We ran DFT (PBEsol) on a nanosheet of PbBi₂Te₄ (remark: without LO-TO splitting) and found that its top optical phonon is 144 cm-1.
We ran DFT (r2SCAN) on glaserite-type K3NaSe2O8 (P-3m1) (+3% uniaxial strain along [1-100]) and found that its mean transverse strain is -0.609 %.